## NiAu4Cu3 (space group Pmmm)
DFT-HSE06 results
density of states within about 0.4 eV of the Fermi level: 0.276 states/eV per atom

## tetragonal NpOI (space group P4/nmm), atomically thin sheet, 2L
LDA+U results
remark: doubtful
density of states within about 0.2 eV of the Fermi level: 0.949 states/eV per atom
spin polarisation near the Fermi level: 100 %

## monoclinic hafnium nitride Hf6N5 (110) surface (space group C2/m), film thickness 9.1 Å
PET-MAD-S 1.6 (machine-learned potential) results
surface energy: 2.58 J/m²

## hexagonal intermetallic Ta4V3 (space group P6/mmm), neutral antisite vanadium on the Ta sublattice (14-fold site), in the vanadium-rich limit, using a cell of 28 atoms
PET-OMAD-S (machine-learned potential) results
defect formation energy: 0.04 eV

## GaNbO4 (space group P2/c), (001) surface, 12.4 Å film
DFT-r2SCAN results
calculated band gap: 3.11 eV

## monoclinic germanium ditelluride (001) surface (space group C2/c), film thickness 11.5 Å
DFT-HSE06 results
calculated band gap: 1.17 eV
lab value: GeTe2 (phase not stated): optical gap 0.7 eV (film, crystallised by annealing at 200 C, 100 nm thick, Tauc plot)

## hexagonal ordered Ba0.5Ca0.5Ni2Ge (space group P-6m2)
DFT-HSE06 results
calculated band gap: 0.00 eV

## monoclinic sodium indium rhodium oxide Na2InRhO4 (space group P2/m), Ca on the Na site (CaNa) (site 1 of 2), 1 out of 8
r2SCAN+rVV10 results
calculated widest gap near the Fermi level: 0.496 eV
calculated gap between filled and empty levels: 0.496 eV